First-principles data

BaCa3Ge4O12 [Pm] was studied in rigid-ion Morse (force field) (remark: doubtful), where its V/N equals 11 Å³ per atom.
Within mBEEF, Co2CuAl [P4/mmm] (remark: doubtful) is found to have a V/N of 11 Å³ per atom.
Within r²SCAN, Li2Ti7Nb6O30 [P3] (uniaxial strain ε = -4.5% along [1-100]) is found to have a strain energy of 12.28 meV atom⁻¹ and a uniaxial stress (tension positive) of -7.541 GPa.
CeAs5 [P21/m] (at 3 GPa) was studied in GGA-PBEsol, where its computed Eg equals 0.0 eV.
GaScO3 [R3m] was studied in HSE, where its computed Eg equals 3.7 eV.
Within DFT-LDA, Sr2ScPt4Ga3 [P-4m2] is found to have a formation energy of -0.9 eV/atom.
ZrTa2Ti3Ge2Si [Amm2] was studied in GGA-PBEsol, where its density of states within about 0.2 eV of the Fermi energy equals 0.361 states/eV per atom.
LiYTi2O6 [R3] was studied in r²SCAN+rVV10 (remark: doubtful: it includes the strain energy of another functional's geometry), where its formation energy equals -3.4 eV/atom.
Within BEEF-vdW, V2O5 (vanadium pentoxide) [Pnma] is found to have a median photon energy of the optical transitions of 5.308 eV.
Within r²SCAN, Ru3Zn [Imm2] (remark: doubtful: it includes the strain energy of another functional's geometry) is found to have a formation energy of 0.1 eV/atom.
Within RPA@r²SCAN, NaZnAsO4 (sodium zinc arsenate) [I-4] (remark: doubtful: it includes the strain energy of another functional's geometry) is found to have a formation energy of -1.8 eV/atom.
Within GGA-PBEsol, Ba2HfOS3 [Immm] (-1% (001) biaxial strain) is found to have a strain energy of 3.260 meV atom⁻¹ and a mean in-plane stress (negative in compression) of -2.181 GPa.
Within GGA-PBEsol, LiBaSbICl5 [P1] is found to have a mh* (harmonic average over directions) of 1.612 mₑ.
Within HSE, BaAg2SiO3Se [Cmm2] is found to have a computed lowest direct bandgap of 1.656 eV and a mh* (harmonic average over directions) of 1.136 mₑ.
LaZn2SbAs [P4/nmm] was studied in GGA-PBEsol, where its lowest Γ-point phonon frequency excluding acoustic modes (imaginary reported as negative) equals 18.79 cm⁻¹.
Within PET-OMAD-S (machine-learned potential), V4TiC5 [R-3m] (-2% biaxial strain in the (0001) plane) is found to have a V/N of 9 Å³ per atom.